{"compound": "amorphous InGaZnO₄ surface at a coverage of 6.9 OH per nm²", "system": "N atom (in C12H29N3Ta; bonded to 2 C and Ta) of the adsorbed product of the step O-H* + Ta(NtBu)(NEt2)3 → O-Ta(NtBu)(NEt2)2* + HNEt2, surface coverage 0.86 nm⁻²", "method": "r2SCAN ΔSCF on r2SCAN+rVV10 geometries", "remark": "not checked against measurements; one small patch, and a learned potential made the glass; the surface is metastable, as it has a lower form; the product may have lower forms", "N 1s CLS vs. N bonded to 2 C and Ta in the free Ta(NtBu)(NEt2)3 molecule [eV]": -0.59, "initial-state part of the N 1s shift (relative to N bonded to 2 C and Ta in gaseous Ta(NtBu)(NEt2)3) [eV]": 0.26, "final-state (screening) part of the N 1s shift (relative to N bonded to 2 C and Ta in gaseous Ta(NtBu)(NEt2)3) [eV]": -0.85}
{"compound": "grain boundary diffusion of Sc along the Σ5 (310)[001] symmetric tilt grain boundary in fcc Rh", "method": "r2SCAN", "remark": "this method missed its lab check", "E_m(Sc_Rh–V_Rh) along [001] [eV]": 1.48, "E_m(Sc_Rh–V_Rh) along [1-30] [eV]": 1.55}
{"compound": "Ge(111), with one H on each top Ge atom", "system": "etch step Cl2(g) → Cl (on a further Ge) + Cl (on the site's neighbour Ge), with the surface's Ge-Ge and Ge-Ge parted, and Ge-H formed (the first reaction of Cl2 near the Ge-Ge back bond of (*Ge)3GeH), 1.25 nm² cell", "method": "r2SCAN+rVV10", "Δμ_z per cell (TS − initial surface, z pointing out of the surface) [e Å]": -0.79, "shift in the cell's outward dipole moment in the adsorbed-product state, referenced to the surface before the step [e Å]": -0.35}
{"compound": "amorphous oxide of In and Ga in the atomic ratio 1:2", "system": "O atom (bonded to 1 In and 2 Ga; to 2 In and 1 Ga without the defect; 1.54 Å from the defect) at an O vacancy (charge +2; the missing O was bonded to 3 Ga; nearest metals Ga at 2.1 Å, Ga at 2.4 Å, Ga at 2.5 Å, In at 3.2 Å and Ga at 3.3 Å)", "method": "r2SCAN", "remark": "not checked against measurements; a learned potential made the glass; without the cell's charged background, about 0.2 eV higher per unit of positive charge; with the core hole its sign may differ", "initial-state O 1s core-level binding energy shift relative to the O average in the defect-free film [eV]": 0.26, "change in the atom's initial-state O 1s binding energy on introducing the defect [eV]": 0.54}